We ran the learned potential PET-MAD, at its own relaxed structure and not DFT's on Al1 Au2 Ca1 (space group P6₃/mmc) and found that its volume by a learned potential is 21.02 Å³ per atom, its formation energy by a learned potential is -0.695 eV per atom and its energy above rivals by a learned potential is 24 meV per atom.
When Ba3 Cd1 O12 Zr4 (space group Amm2) is calculated with the learned potential PET-MAD, at its own relaxed structure and not DFT's, the volume by a learned potential is 14.31 Å³ per atom, the formation energy by a learned potential is -3.426 eV per atom and the energy above rivals by a learned potential is 53 meV per atom.
We ran the learned potential PET-OMATPES, at its own relaxed structure and not DFT's on Al5 Ni3 Pt4 (space group P3̄m1) and found that its volume by a learned potential is 13.37 Å³ per atom, its formation energy by a learned potential is -0.797 eV per atom and its energy above rivals by a learned potential is 88 meV per atom.